PET-OMat-S (machine-learned potential) gives B1 In2 P3 in I-4m2 (remark: without LO-TO splitting) a highest phonon wavenumber at q = 0 (without LO–TO splitting) of 585 cm-1.